Computed values

Ge substituting for Si together with added H near the amorphous SiO₂/amorphous InGaZnO₄ interface (structural model 2) (2.5 Å deep in a-SiO₂, measured from interface 1) was studied in r2SCAN meta-GGA (remark: one site in one model; this method missed its lab check), where its oxygen-hydrogen bond length, charge state +1 equals 0.989 angstrom, its harmonic ν(O-H) at charge state +1 equals 3292 cm^-1, its fundamental O-H stretch frequency (anharmonic), charge state +1 equals 2986 cm^-1, its harmonic vibrational frequency of the O-D stretch, charge +1 equals 2397 cm^-1 and its anharmonic O-D stretching frequency, charge state +1 equals 2237 cm^-1.